Task: estimate the r²SCAN result for the (101) surface of Cr8Rh [I4/mmm] (8.1 Å film).
Answer: DOS within ~0.2 eV of E_F 1.016 states/eV per atom

Q: What does GGA-PBEsol give for a (1 0 0) slab of TaAsTe [Immm, No. 71] (thickness t = 7.1 Å)?
A: The DOS within ~0.2 eV of E_F is 0.690 states/eV per atom.

Task: estimate the GGA-PBEsol result for a (11-20) slab of HfNb2WN4 [P-6m2, No. 187] (thickness t = 4.5 Å).
Answer: DOS within ~0.2 eV of E_F 0.411 states/eV per atom

Q: What does GGA-PBEsol give for Ca4LaSe5 [I4/mmm, No. 139]?
A: The DOS within ~0.2 eV of E_F is 0.166 states/eV per atom, the isotropic shear modulus μ (Hill approximation) is 35.17 GPa, the Young's modulus (Voigt–Reuss–Hill average) is 87.58 GPa, the C11 is 102.5 GPa, the C12 is 53.18 GPa and the C13 is 18.56 GPa.

Q: What does r²SCAN+SOC give for ordered W0.1Mo0.9 [P4/mmm, No. 123] (remark: doubtful)?
A: The DOS within ~0.2 eV of E_F is 0.576 states/eV per atom.

Task: estimate the HSE result for a (0 1 0) slab of La2CoPtGe4 [Amm2, No. 38] (thickness t = 6.4 Å).
Answer: DOS within ~0.2 eV of E_F 0.781 states/eV per atom

Q: What does GGA-PBEsol give for a (11-20) slab of YNi2Ga [P63/mmc, No. 194] (thickness t = 10.2 Å)?
A: The DOS within ~0.2 eV of E_F is 0.654 states/eV per atom.

Task: estimate the LDA result for Zr2Ga [P63/mmc, No. 194].
Answer: DOS within ~0.2 eV of E_F 0.946 states/eV per atom

Task: estimate the GGA-PBEsol result for a (10-11) slab of PdPt2Sb2 [R-3m, No. 166] (thickness t = 10.3 Å) (remark: doubtful).
Answer: DOS within ~0.2 eV of E_F 0.409 states/eV per atom

Task: estimate the r²SCAN result for a (0 0 1) slab of Fe2Pd5 [C2/c, No. 15] (thickness t = 10.5 Å).
Answer: DOS within ~0.2 eV of E_F 0.704 states/eV per atom, DOS spin polarization near E_F -60.08 % and maximum local spin moment 3.431 μB

Q: What does optB88-vdW give for a (100) film of BaZnAl3 (about 13 Å thick) (remark: doubtful)?
A: The DOS within ~0.2 eV of E_F is 0.461 states/eV per atom.

Q: What does LDA give for NbPdZn2 [P4/mmm, No. 123]?
A: The DOS within ~0.2 eV of E_F is 0.449 states/eV per atom and the mean magnitude of the group velocity on the Fermi surface is 5.349 10⁵ m/s.

Q: What does HSE give for the (111) surface of L12 PtNi3 [Pm-3m] (6.2 Å film)?
A: The DOS within ~0.2 eV of E_F is 0.305 states/eV per atom, the DOS spin polarization near E_F is -41.29 % and the maximum local spin moment is 1.206 μB.

Task: estimate the r²SCAN+SOC result for a (0 0 1) slab of BaSr2Pd [Cmcm, No. 63] (thickness t = 5.2 Å).
Answer: DOS within ~0.2 eV of E_F 0.847 states/eV per atom

Task: estimate the r²SCAN+SOC result for the (110) surface of Ta4NbW5 [P4/mmm] (9.1 Å film).
Answer: DOS within ~0.2 eV of E_F 0.721 states/eV per atom

Q: What does GGA-PBEsol give for a (0 1 0) slab of Hf5ZrRu6 [Cmmm, No. 65] (thickness t = 20.5 Å)?
A: The DOS within ~0.2 eV of E_F is 0.425 states/eV per atom.

Q: What does HSE give for NbVMo3 [Cmcm, No. 63]?
A: The DOS within ~0.2 eV of E_F is 0.462 states/eV per atom.

Q: What does LDA give for a (1 0 0) slab of Ir4Al [I4/m, No. 87] (thickness t = 9.0 Å)?
A: The DOS within ~0.2 eV of E_F is 0.926 states/eV per atom.

Task: estimate the LDA result for a (11-20)-cut slab of LaY4Al2 (thickness: approx. 8 Å, indexing: ordered cell).
Answer: DOS within ~0.2 eV of E_F 1.287 states/eV per atom

Q: What does r²SCAN+SOC give for ScPtIn2 [I4/mmm, No. 139] (remark: doubtful)?
A: The DOS within ~0.2 eV of E_F is 0.486 states/eV per atom.

Q: What does GGA-PBEsol give for a (101)-cut slab of Mg5Zr4 (~8 Å slab cut parallel to {103} of the tetragonal parent structure, with In occupying the outermost Mg sites)?
A: The DOS within ~0.2 eV of E_F is 0.857 states/eV per atom.

Task: estimate the GGA-PBEsol result for the (100) surface of SrMgHfPt2 [I-4m2] (8.7 Å film).
Answer: DOS within ~0.2 eV of E_F 0.762 states/eV per atom

Q: What does GGA-PBEsol give for GdFe2B2 [I4/mmm]?
A: The DOS within ~0.2 eV of E_F is 0.831 states/eV per atom, the DOS spin polarization near E_F is -45.90 % and the maximum local spin moment is 6.989 μB.

Q: What does LDA give for a (0 0 1) slab of IrAg2Zn8 [Immm, No. 71] (thickness t = 17.0 Å)?
A: The DOS within ~0.2 eV of E_F is 0.306 states/eV per atom.